SiF4 on the (0001) surface of θ-TaN with a full NH layer in the positions of the next N, adsorbed as the whole molecule, 1.12 per square nanometre by r2SCAN+rVV10 (remark: not checked against measurements; an idealized termination) => adsorption energy (negative if bound) -0.27 eV
a-InGaZnO4 (cooling rate 270 K/ps), Ga atom (bonded to 4 O; 3.47 Å from the defect) at an O vacancy holding two H (charge +2; as one H on metal and a hydroxyl; the missing O was bonded to 2 In and 2 Zn; nearest metals Zn at 1.7 Å, Zn at 1.9 Å, In at 2.9 Å, In at 3.4 Å and Ga at 3.5 Å) by LAK on r2SCAN geometries (remark: such values missed their lab check; a learned potential made the glass; includes a lasting rearrangement of the glass) => quadrupole coupling C_Q of ⁷¹Ga -7.5 MHz